Calculated properties

[DFT-r2SCAN] C12Fe8La21Si7 (space group Fm-3m): volume = 21.9 Å³/atom
[r²SCAN+rVV10] C11H13NO3S (space group P-1): hole mass (at 13° from b) = 37 m_e
[DFT-r2SCAN] ZrRh2Zn (space group P4/mmm): states at the Fermi level per eV per atom of its element (Zr 4d) = 0.29, states at the Fermi level per eV per atom of its element (Rh 4d) = 0.40, states at the Fermi level per eV per atom of its element (Zn 3d) = 0.002
[r²SCAN+rVV10] Sb3Se8V (space group R-3m) (remark: metallic, and in good metals electrons carry most of the heat): bulk over shear modulus = 1.65, longitudinal sound speed = 3.32 km/s, transverse sound speed = 1.92 km/s, mean sound speed = 2.14 km/s, Debye temperature = 215 K, minimum lattice thermal conductivity = 0.46 W/(m K)
[DFT-r2SCAN] Co5FeGa4 (space group P4/mmm): electrons per atom (filled shells, Fe 3d) = 6.6, band centre from the Fermi level (filled shells, Fe 3d) = -3.47 eV, electrons per atom (filled shells, Co 3d) = 8.0, band centre from the Fermi level (filled shells, Co 3d) = -2.04 eV, electrons per atom (filled shells, Ga 4s) = 1.1, band centre from the Fermi level (filled shells, Ga 4s) = -7.80 eV
[DFT-r2SCAN] Mg4ZrAu5 (space group P4/mmm): sizes of spin moments (with spin-orbit coupling, Zr) = 0.46 μB, net spin moment (with spin-orbit coupling) = 0.73 μB per formula unit
[DFT-r2SCAN] Co4Ge2Si2Zr3 (space group Immm): volume = 14.5 Å³/atom
[DFT-r2SCAN] ErO2SeY (space group P3m1): hole mass (in the ab plane) = 0.53 m_e, hole mass (along c) = 4.9 m_e
[DFT-r2SCAN] Al2BaGa2Sr (space group P4mm): wavelength (dip in reflectance) = 430 nm, reflectance (dip in reflectance) = 53 %
[DFT-r2SCAN] Fe3Sb2Ti2 (space group R3m): states at the Fermi level = 0.20 per eV per atom
[r²SCAN+U] NiO3V (space group P-1): electrons per atom (filled shells, Ni 3d) = 8.2, band centre from the valence band top (filled shells, Ni 3d) = -3.61 eV, electrons per atom (filled shells, V 3d) = 2.9, band centre from the valence band top (filled shells, V 3d) = -3.60 eV, electrons per atom (filled shells, O 2p) = 5.0, band centre from the valence band top (filled shells, O 2p) = -4.16 eV
[DFT-r2SCAN] CuPdRhSc (space group Pmmm): electrons per atom (filled shells, Sc 3d) = 1.8, band centre from the Fermi level (filled shells, Sc 3d) = -2.57 eV, electrons per atom (filled shells, Rh 4d) = 8.5, band centre from the Fermi level (filled shells, Rh 4d) = -2.04 eV, electrons per atom (filled shells, Pd 4d) = 9.3, band centre from the Fermi level (filled shells, Pd 4d) = -3.17 eV
[DFT-r2SCAN] Hf5Rh3 (space group P4/mmm): interband ε2 (3 eV) = 13, interband ε2 (5 eV) = 10
[DFT-r2SCAN] AuCuY2 (space group P21/m): permittivity at 633 nm (ε1) = -9.4, permittivity at 633 nm (ε2) = 12
[DFT-r2SCAN] As3PuZn3 (space group R-3): mean Bader basin volume (Pu) = 21.6 Å³, mean Bader basin volume (Zn) = 15.0 Å³, mean Bader basin volume (As) = 28.6 Å³
[r²SCAN+rVV10] ordered Zr0.25Ti0.75Se2 (space group R-3m): energy of formation = -1.34 eV/atom
[DFT-r2SCAN] GeNbZr (space group P4/nmm): wavelength (dip in reflectance) = 600 nm, reflectance (dip in reflectance) = 49 %
[DFT-r2SCAN] ordered Nb3In0.25Al0.75 (space group Pmmm): permittivity at 633 nm (ε1) = -1.8, permittivity at 633 nm (ε2) = 27
[DFT-r2SCAN] La2MnCuAs2O2 (space group P-4m2): colour CIELAB (L*) = 63, colour CIELAB (a*) = 2, colour CIELAB (b*) = -4, colour CIELAB (C*) = 4
[r²SCAN + spin-orbit coupling] HgCrO4 (space group P21/c): valence spin splitting = 0.00 meV, valence spin splitting coefficient α = 0.00 eV Å, conduction spin splitting = 0.00 meV, conduction spin splitting coefficient α = 0.00 eV Å
[DFT-r2SCAN] AlN4Zr6 (space group Cmcm): shear modulus = 113 GPa, Young's modulus = 282 GPa, Poisson ratio = 0.25, density = 6.61 g/cm³, hydrostatic bulk modulus = 189 GPa, universal anisotropy index = 0.17
[DFT-r2SCAN] LaO4RbTi (space group P4/nmm): electrons per atom (filled shells, Ti 3d) = 2.0, band centre from the valence band top (filled shells, Ti 3d) = -2.74 eV, electrons per atom (filled shells, O 2p) = 4.9, band centre from the valence band top (filled shells, O 2p) = -1.73 eV
[DFT-r2SCAN] CaPt4Tl (space group F-43m): mean Bader basin volume (Ca) = 12.4 Å³, mean Bader basin volume (Pt) = 19.6 Å³, mean Bader basin volume (Tl) = 20.7 Å³
[r²SCAN+rVV10] Rb3Se6SmY2 (space group C2/m): volume = 30.5 Å³/atom
[r²SCAN+rVV10 shifted to the HSE06 gap] CaCl6KPu (space group P-31c): refractive index at 589 nm (across c) = 1.63, refractive index at 589 nm (along c) = 1.60
[DFT-r2SCAN] LuZrGe4 (space group Amm2): states at the Fermi level per eV per atom of its element (Lu 5d) = 0.37, states at the Fermi level per eV per atom of its element (Lu 4f) = 0.004, states at the Fermi level per eV per atom of its element (Zr 4d) = 0.41, states at the Fermi level per eV per atom of its element (Ge 4s) = 0.017, states at the Fermi level per eV per atom of its element (Ge 4p) = 0.18
[DFT-r2SCAN] Al3CaMg (space group I-4m2): volume = 22.2 Å³/atom
[DFT-r2SCAN] GaLa2Mg (space group P4/mmm): magnetisation = 0.017 T, spin polarisation at Fermi level = 27 %
[DFT-r2SCAN] Ca2Rh5B2Bi (space group P4/mbm): states at the Fermi level = 0.41 per eV per atom
[r²SCAN+rVV10] IrNb9S20 (space group P-1), 193Ir Mössbauer parameters: isomer shift against Ir metal (Ir) = -1.07 mm/s
[r²SCAN+rVV10] I2O8Pu (space group P21/c): energy above hull = 0.0 meV/atom, cohesive energy = 3.90 eV/atom, density = 6.06 g/cm³, formation energy with spin-orbit coupling = -1.243 eV/atom
[DFT-r2SCAN] PS3Y4 (space group I4/mmm): interband ε2 (0.5 eV) = 46, interband ε2 (0.75 eV) = 9.0, interband ε2 (1 eV) = 3.2, interband ε2 (1.25 eV) = 1.6, interband ε2 (1.5 eV) = 1.1, interband ε2 (2 eV) = 0.84